{"compound": "pristine monoclinic HfO₂(001)", "system": "F atom (bonded to 2 Hf of the surface) of reacted MoF6 (split into F4Mo (on Hf and O) and 2 × F (on Hf)), adsorbate coverage of 0.95 per nm²", "method": "r²SCAN ΔSCF on r²SCAN+rVV10 geometries", "remark": "its lab check passed, but had no case like this; the surface is metastable, as it has a lower form; other products may be lower", "F 1s binding energy (referenced to the vacuum level of the adsorbate-free surface, calibrated to one measured line) [eV]": 690.24}